Calculated properties

Task: estimate the PBEsol on r²SCAN geometries result for Cu substituting for Ta in amorphous TaB2 (mean of the per-site values) (remark: not checked against measurements; a learned potential made the glass; some hops end in hardly any well; some hops differ from the host atom's; sites were chosen for an easy hop of the host's atom).
Answer: activation energy of the vacancy hop relative to that of Ta itself (difference in barriers minus vacancy binding) -1.46 eV

Task: estimate the PBEsol on r²SCAN geometries result for Re substituting for Ta in amorphous TaN (mean of the per-site values) (remark: not checked against measurements; a learned potential made the glass; other atoms move most in some hops; some hops differ from the host atom's; sites were chosen for an easy hop of the host's atom).
Answer: activation energy of the vacancy hop relative to that of Ta itself (difference in barriers minus vacancy binding) -0.21 eV

Q: What does r2SCAN give for Ge substituting for Ta in amorphous Ru50Ta50 (mean of the per-site values) (remark: this method missed its lab check; a learned potential made the glass; only 1 site gave a value; sites were chosen for an easy hop of the host's atom)?
A: The activation energy of the vacancy hop relative to that of Ta itself (difference in barriers minus vacancy binding) is -1.31 eV.

Task: estimate the RPBE on r²SCAN geometries result for Ir on Ta's site in amorphous Ta36Si14N50 (mean over sites) (remark: not checked against measurements; a learned potential made the glass; some hops end in hardly any well; some hops differ from the host atom's; only 1 site gave a value; sites were chosen for an easy hop of the host's atom).
Answer: activation energy of the vacancy hop relative to that of Ta itself (difference in barriers minus vacancy binding) 0.52 eV

Q: What does PBEsol on r²SCAN geometries give for Au substituting for Ta in amorphous Ta50C25N25 (mean of the per-site values) (remark: not checked against measurements; a learned potential made the glass; some hops don't start from their lowest state; some hops differ from the host atom's; only 1 site gave a value; sites were chosen for an easy hop of the host's atom)?
A: The activation energy of the vacancy hop relative to that of Ta itself (difference in barriers minus vacancy binding) is -1.36 eV.

Q: What does RPBE on r²SCAN geometries give for Ru substituting for Ta in amorphous Ta50N32O18 (mean of the per-site values) (remark: not checked against measurements; a learned potential made the glass; the electronic state varies in some hops; some hops differ from the host atom's; sites were chosen for an easy hop of the host's atom)?
A: The activation energy of the vacancy hop relative to that of Ta itself (difference in barriers minus vacancy binding) is 0.71 eV.

Task: estimate the RPBE on r²SCAN geometries result for V substituting for Ta in amorphous Ru50Ta50 (mean of the per-site values) (remark: the same calculation in r2SCAN missed its lab check; a learned potential made the glass; only 1 site gave a value; sites were chosen for an easy hop of the host's atom).
Answer: activation energy of the vacancy hop relative to that of Ta itself (difference in barriers minus vacancy binding) -0.42 eV

Task: estimate the PBEsol on r²SCAN geometries result for In on Ta's site in amorphous Ta36Si14N50 (mean over sites) (remark: not checked against measurements; a learned potential made the glass; other atoms move most in some hops; some hops differ from the host atom's; only 1 site gave a value; sites were chosen for an easy hop of the host's atom).
Answer: activation energy of the vacancy hop relative to that of Ta itself (difference in barriers minus vacancy binding) -1.40 eV

Q: What does PBEsol on r²SCAN geometries give for In substituting for Ta in amorphous Ru50Ta50 (mean of the per-site values) (remark: the same calculation in r2SCAN missed its lab check; a learned potential made the glass; only 2 sites gave a value; sites were chosen for an easy hop of the host's atom)?
A: The activation energy of the vacancy hop relative to that of Ta itself (difference in barriers minus vacancy binding) is -0.69 eV.

Task: estimate the r2SCAN result for Au substituting for Ta in amorphous Ru50Ta50 (mean of the per-site values) (remark: this method missed its lab check; a learned potential made the glass; only 2 sites gave a value; sites were chosen for an easy hop of the host's atom).
Answer: activation energy of the vacancy hop relative to that of Ta itself (difference in barriers minus vacancy binding) -0.15 eV

Task: estimate the RPBE on r²SCAN geometries result for Ag on Ta's site in amorphous Ta4N5 (mean over sites) (remark: not checked against measurements; a learned potential made the glass; some hops differ from the host atom's; only 1 site gave a value; sites were chosen for an easy hop of the host's atom).
Answer: activation energy of the vacancy hop relative to that of Ta itself (difference in barriers minus vacancy binding) 0.39 eV

Task: estimate the PBEsol on r²SCAN geometries result for Ti on Ta's site in amorphous Cu50Ta50 (mean over sites) (remark: the same calculation in r2SCAN missed its lab check; a learned potential made the glass; only 2 sites gave a value; sites were chosen for an easy hop of the host's atom).
Answer: activation energy of the vacancy hop relative to that of Ta itself (difference in barriers minus vacancy binding) -0.28 eV

Task: estimate the r2SCAN result for Au on Ta's site in amorphous Ta4N5 (mean over sites) (remark: not checked against measurements; a learned potential made the glass; some hops differ from the host atom's; only 1 site gave a value; sites were chosen for an easy hop of the host's atom).
Answer: activation energy of the vacancy hop relative to that of Ta itself (difference in barriers minus vacancy binding) 0.89 eV

Task: estimate the r2SCAN result for Au substituting for Ta in amorphous Cu50Ta50 (mean of the per-site values) (remark: this method missed its lab check; a learned potential made the glass; only 2 sites gave a value; sites were chosen for an easy hop of the host's atom).
Answer: activation energy of the vacancy hop relative to that of Ta itself (difference in barriers minus vacancy binding) 0.06 eV